DFT results

LDA predicts that a neutral H interstitial (H_i) in B2NP [R3m] (28-atom simulation cell, with respect to the elemental phases) has an E_form of 0.54 eV.